DFT results

Task: estimate the r2SCAN result for MgNa4H6 in No. 9.
Answer: hydrogen 1s occupation number per atom 1.6 and hydrogen 1s band centre (filled states only, valence band top at zero) -1.41 eV

Task: estimate the r2SCAN result for IrRhLa6 in No. 163.
Answer: lanthanum 5d occupation number per atom 2.1, E_F-referenced center of mass of the occupied La 5d partial DOS -1.60 eV, lanthanum 4f occupation number per atom 0.1, E_F-referenced center of mass of the occupied La 4f partial DOS -1.96 eV, rhodium 4d occupation number per atom 8.3 and E_F-referenced center of mass of the occupied Rh 4d partial DOS -2.99 eV

Task: estimate the r2SCAN result for Pt4PdMg in No. 11.
Answer: palladium 4d occupation number per atom 9.4, E_F-referenced center of mass of the occupied Pd 4d partial DOS -2.69 eV, platinum 5d occupation number per atom 9.0 and E_F-referenced center of mass of the occupied Pt 5d partial DOS -3.26 eV

Q: What does r2SCAN give for Ru3NiAs8 in No. 10?
A: The nickel 3d occupation number per atom is 8.8, the E_F-referenced center of mass of the occupied Ni 3d partial DOS is -2.98 eV, the ruthenium 4d occupation number per atom is 7.3, the E_F-referenced center of mass of the occupied Ru 4d partial DOS is -3.12 eV, the arsenic 4s occupation number per atom is 1.7 and the E_F-referenced center of mass of the occupied As 4s partial DOS is -11.66 eV.

Task: estimate the r2SCAN+rVV10 result for BaCeBeSe4 in P21/m.
Answer: barium 5p occupation number per atom 6.0, E_F-referenced center of mass of the occupied Ba 5p partial DOS -13.12 eV, cerium 5d occupation number per atom 1.8, cerium 4f occupation number per atom 1.2, E_F-referenced center of mass of the occupied Ce 4f partial DOS -0.41 eV and selenium 4p occupation number per atom 4.7

Task: estimate the r2SCAN result for CaAl2O4 (calcium monoaluminate) in No. 14.
Answer: aluminum 3p occupation number per atom 0.7, aluminum 3p band centre (filled states only, valence band top at zero) -2.83 eV, oxygen 2p occupation number per atom 5.3 and oxygen 2p band centre (filled states only, valence band top at zero) -1.78 eV

Q: What does r2SCAN+U give for WCa2Na3O6 in No. 12?
A: The tungsten 5d occupation number per atom is 3.3, the tungsten 5d band centre (filled states only, valence band top at zero) is -5.03 eV, the oxygen 2p occupation number per atom is 5.2 and the oxygen 2p band centre (filled states only, valence band top at zero) is -3.76 eV.

Task: estimate the r2SCAN result for Na2Ti(BO3)2 in C2/m.
Answer: titanium 3d occupation number per atom 2.0, titanium 3d band centre (filled states only, valence band top at zero) -4.02 eV, boron 2p occupation number per atom 1.0, boron 2p band centre (filled states only, valence band top at zero) -4.81 eV, oxygen 2p occupation number per atom 5.0 and oxygen 2p band centre (filled states only, valence band top at zero) -3.07 eV

Q: What does r2SCAN give for NiZn2 in Cmcm?
A: The nickel 3d occupation number per atom is 9.1, the E_F-referenced center of mass of the occupied Ni 3d partial DOS is -1.86 eV, the zinc 3d occupation number per atom is 10 and the E_F-referenced center of mass of the occupied Zn 3d partial DOS is -7.80 eV.

Task: estimate the r2SCAN+U result for MoSmBa2O6 in No. 2.
Answer: oxygen 2p occupation number per atom 5.0 and oxygen 2p band centre (filled states only, valence band top at zero) -3.30 eV

Task: estimate the r2SCAN+U+rVV10 result for NiBa2Br6 in No. 14.
Answer: barium 5p occupation number per atom 6.0, barium 5p band centre (filled states only, valence band top at zero) -11.43 eV, nickel 3d occupation number per atom 8.3, nickel 3d band centre (filled states only, valence band top at zero) -3.24 eV, bromine 4p occupation number per atom 5.7 and bromine 4p band centre (filled states only, valence band top at zero) -1.48 eV

Q: What does r2SCAN+rVV10 give for In3Tl4NaBr8 in No. 166?
A: The bromine 4p occupation number per atom is 5.4 and the bromine 4p band centre (filled states only, valence band top at zero) is -2.93 eV.

Task: estimate the r2SCAN result for Ga4Au3MgLa2 in No. 115.
Answer: gallium 4s occupation number per atom 1.3, E_F-referenced center of mass of the occupied Ga 4s partial DOS -6.39 eV, gallium 4p occupation number per atom 2.5 and E_F-referenced center of mass of the occupied Ga 4p partial DOS -2.63 eV

Task: estimate the r2SCAN+rVV10 result for C18H24CdN10O6 in No. 2.
Answer: nitrogen 2p occupation number per atom 3.1, nitrogen 2p band centre (filled states only, valence band top at zero) -5.18 eV, hydrogen 1s occupation number per atom 0.6 and hydrogen 1s band centre (filled states only, valence band top at zero) -5.49 eV

Q: What does r2SCAN give for GaRu5W2B2 in No. 127?
A: The gallium 4p occupation number per atom is 2.2, the E_F-referenced center of mass of the occupied Ga 4p partial DOS is -4.13 eV, the boron 2p occupation number per atom is 2.4 and the E_F-referenced center of mass of the occupied B 2p partial DOS is -5.08 eV.

Task: estimate the r2SCAN result for SnAlLa in No. 109.
Answer: lanthanum 5d occupation number per atom 2.2, E_F-referenced center of mass of the occupied La 5d partial DOS -2.02 eV, lanthanum 4f occupation number per atom 0.1, E_F-referenced center of mass of the occupied La 4f partial DOS -1.77 eV, aluminum 3p occupation number per atom 2.1 and E_F-referenced center of mass of the occupied Al 3p partial DOS -3.18 eV